DFT results

the reaction cyclo[C(C(C)(CH3))CHCC(CH2)CHCH]* → cyclo[C(C(C)(CH3))CCC(CH2)CHCH]* + H* on Ru(0001) was studied in harmonic transition-state theory on r2SCAN+rVV10//rev-vdW-DF2 (remark: the same calculation in rev-vdW-DF2 missed its lab check on barriers), where its log10 of the forward rate constant in s⁻¹ (200 °C) equals 3.8, its log10 of the forward rate constant in s⁻¹ (300 °C) equals 5.6, its log10 of the forward rate constant in s⁻¹ (400 °C) equals 6.8 and its log10 of the backward rate constant in s⁻¹ (300 °C, per site at unit coverages) equals 7.2.
the surface step SiHOC(CH3)(CHC(CH3)(O))* → SiOC(CH3)(CHC(CH3)(O))* + H* on the Mo(111) surface was studied in harmonic transition-state theory on RPBE//rev-vdW-DF2 (remark: the barrier may be far too high, as the path may not begin at the reactant's lowest pose), where its log10 of the forward rate constant in s⁻¹ (200 °C) equals 10.1, its log10 of the forward rate constant in s⁻¹ (300 °C) equals 10.7, its log10 of the forward rate constant in s⁻¹ (400 °C) equals 11.1 and its log10 of the backward rate constant in s⁻¹ (300 °C, per site at unit coverages) equals 7.8.